bare monoclinic HfO2(001), ordered monolayer of the phosphonic acid C11H25O3P (R-PO(OH)2 → RPO3H* + H*, R = undecyl, H* on a surface anion); optB88-vdW on rev-vdW-DF2 geometries (remark: not checked against measurements; a small difference, which magnifies errors; at one density or more, includes a rearrangement of the surface; at one density or more, protons moved, so the layer isn't quite the equation's product); reaction energy per added molecule (on going from 2.53 to 3.79 per nm², negative if favourable): -4.3 eV
amorphous Si3N4 with 4.3 NH2 and 4.3 NH per nm², inhibitor layer of butanethiol (bound by BuSH + NH2* → C4H9S* + NH3), 1.16 nm² cell; rev-vdW-DF2//r2SCAN+rVV10 (remark: r2SCAN+rVV10 missed its lab check on layers' densities and losses; one patch of a glass that a learned potential made; the slab has a lower form; this layer may not form); reaction energy per added molecule (from 0 to 0.9 per nm²): -0.37 eV; reaction energy per added molecule (from 0.9 to 1.7 per nm²): -0.38 eV; reaction energy per added molecule (from 1.7 to 2.6 per nm²): -0.41 eV; reaction energy per added molecule (from 2.6 to 3.4 per nm²): 0.04 eV
a-SiO₂ with a surface OH coverage of 4.1 per nm², inhibitor layer of butylamine (bound by BuNH2 + OH* → C4H10N* + H2O), lateral cell area: 1.45 nm²; HSE06-D3(BJ)//r2SCAN+rVV10 (remark: r2SCAN+rVV10 missed its lab check on layers' densities and losses; one patch of a glass that a learned potential made; the full layer is unfavourable at 200 °C and 100 Pa; the slab has a lower form; this layer may not form); reaction energy per added molecule (from 2.8 to 3.4 per nm²): 0.30 eV; reaction energy per added molecule (from 3.4 to 4.1 per nm²): 0.88 eV
clean Cu(111), inhibitor layer of FC6H4NH2 (bound by FC6H4NH2 → C6H5NF* + ½ H2), lateral cell area: 1.48 nm²; rev-vdW-DF2//r2SCAN+rVV10 (remark: r2SCAN+rVV10 missed its lab check on layers' densities and losses); reaction energy per added molecule (from 4 to 4.7 per nm²): 0.17 eV
clean W(110), inhibitor layer of phenol (bound by phenol → C6H5O* + ½ H2), lateral cell area: 1.48 nm²; rev-vdW-DF2//r2SCAN+rVV10 (remark: r2SCAN+rVV10 missed its lab check on layers' densities and losses); reaction energy per added molecule (from 0 to 0.7 per nm²): -3.08 eV; reaction energy per added molecule (from 0.7 to 1.3 per nm²): -3.14 eV; reaction energy per added molecule (from 1.3 to 2 per nm²): -3.26 eV; reaction energy per added molecule (from 2 to 2.7 per nm²): -1.50 eV
hydroxylated wurtzite ZnO(0001), with 5.6 bridging OH per nm², inhibitor layer of butanethiol (bound by BuSH + OH* → C4H9S* + H2O), 1.44 nm² cell; r2SCAN+rVV10 (remark: this method missed its lab check on layers' densities and losses); reaction energy per added molecule (from 0 to 0.7 per nm²): -0.76 eV; reaction energy per added molecule (from 0.7 to 1.4 per nm²): -0.81 eV; reaction energy per added molecule (from 1.4 to 2.1 per nm²): -0.88 eV; reaction energy per added molecule (from 2.1 to 2.8 per nm²): -0.83 eV; reaction energy per added molecule (from 2.8 to 3.5 per nm²): -0.50 eV; reaction energy per added molecule (from 3.5 to 4.2 per nm²): -1.00 eV
clean Mo(110), ordered monolayer of the thiol C11H24S (R-SH → RS* + ½ H2, R = undecyl); optB88-vdW on rev-vdW-DF2 geometries (remark: not checked against measurements; a small difference, which magnifies errors); reaction energy per added molecule (on going from 3.58 to 4.09 per nm², negative if favourable): -3.3 eV; reaction energy per added molecule (on going from 4.09 to 4.77 per nm², negative if favourable): -3.3 eV
bare Ru(0001), inhibitor layer of methanesulfonic acid (bound by MeSO3H → CH3SO3* + ½ H2), 1.57 nm² cell; optB88-vdW//r2SCAN+rVV10 (remark: r2SCAN+rVV10 missed its lab check on layers' densities and losses); reaction energy per added molecule (from 0 to 0.6 per nm²): -1.96 eV; reaction energy per added molecule (from 0.6 to 1.3 per nm²): -1.95 eV; reaction energy per added molecule (from 1.3 to 1.9 per nm²): -1.92 eV; reaction energy per added molecule (from 1.9 to 2.5 per nm²): -1.92 eV; reaction energy per added molecule (from 2.5 to 3.2 per nm²): -1.85 eV; reaction energy per added molecule (from 3.2 to 3.8 per nm²): -1.86 eV
bare monoclinic WO₃(001) substrate, ordered monolayer of the thiol C11H24OS (R-SH → RS* + H*, R = 11-hydroxyundecyl, H* on a surface anion); r2SCAN+rVV10 on rev-vdW-DF2 geometries (remark: not checked against measurements; a small difference, which magnifies errors; at one density or more, protons moved, so the layer isn't quite the equation's product); reaction energy per added molecule (on going from 1.84 to 3.69 per nm², negative if favourable): -2.2 eV
unfunctionalized Cu₂O(111), ordered monolayer of the phosphonic acid C18H39O3P (R-PO(OH)2 → RPO3H* + H*, R = octadecyl, H* on a surface anion); optB88-vdW on rev-vdW-DF2 geometries (remark: not checked against measurements; a non-stoichiometric surface may be more stable; a small difference, which magnifies errors; at one density or more, not every molecule is bonded to the surface; at one density or more, protons moved, so the layer isn't quite the equation's product; at one density or more, includes a rearrangement of the surface); reaction energy per added molecule (on going from 3.23 to 4.84 per nm², negative if favourable): -3.9 eV
a-Al₂O₃ with a surface OH coverage of 7.2 per nm², inhibitor layer of pyridine (bound by pyridine → pyridine*), lateral cell area: 1.11 nm²; HSE06-D3(BJ)//r2SCAN+rVV10 (remark: r2SCAN+rVV10 missed its lab check on layers' densities and losses; one more molecule would fit; one patch of a glass that a learned potential made; the slab has a lower form); reaction energy per added molecule (from 0 to 0.9 per nm²): -1.44 eV; reaction energy per added molecule (from 0.9 to 1.8 per nm²): -0.98 eV
clean TiN (100) facet, inhibitor layer of hexanethiol (bound by HexSH → C6H13S* + ½ H2), lateral cell area: 1.78 nm²; RPBE//r2SCAN+rVV10 (remark: r2SCAN+rVV10 missed its lab check on layers' densities and losses; its electronic state is in doubt); reaction energy per added molecule (from 5.6 to 6.2 per nm²): 2.19 eV
clean Ir(111), ordered monolayer of the carboxylic acid C19H38O2 (R-COOH → RCOO* + ½ H2, R = octadecyl); rev-vdW-DF2 (remark: not checked against measurements; a thicker slab probably binds a little more strongly; a small difference, which magnifies errors); reaction energy per added molecule (on going from 3.93 to 4.49 per nm², negative if favourable): -2.7 eV; reaction energy per added molecule (on going from 4.49 to 5.24 per nm², negative if favourable): -0.8 eV
anatase-type TiO₂ with a clean exposed (101) plane, ordered monolayer of the thiol C6H6S (R-SH → RS* + H*, R = phenyl, H* on a surface anion); optB88-vdW on rev-vdW-DF2 geometries (remark: not checked against measurements; a small difference, which magnifies errors); reaction energy per added molecule (on going from 3.45 to 5.17 per nm², negative if favourable): -0.2 eV
clean Co(0001), inhibitor layer of acetic acid (bound by AcOH → C2H3O2* + ½ H2), lateral cell area: 1.47 nm²; RPBE//r2SCAN+rVV10 (remark: r2SCAN+rVV10 missed its lab check on layers' densities and losses); reaction energy per added molecule (from 0 to 0.7 per nm²): -0.07 eV; reaction energy per added molecule (from 0.7 to 1.4 per nm²): -0.14 eV; reaction energy per added molecule (from 1.4 to 2 per nm²): -0.17 eV; reaction energy per added molecule (from 2 to 2.7 per nm²): -0.09 eV; reaction energy per added molecule (from 2.7 to 4.1 per nm²): 0.04 eV; reaction energy per added molecule (from 4.1 to 4.8 per nm²): -0.07 eV
bare Pt(111), inhibitor layer of butanethiol (bound by BuSH → C4H9S* + ½ H2), 1.67 nm² cell; optB88-vdW//r2SCAN+rVV10 (remark: r2SCAN+rVV10 missed its lab check on layers' densities and losses); reaction energy per added molecule (from 4.2 to 4.8 per nm²): -0.78 eV; reaction energy per added molecule (from 4.8 to 5.4 per nm²): -0.84 eV; reaction energy per added molecule (from 5.4 to 6 per nm²): -0.31 eV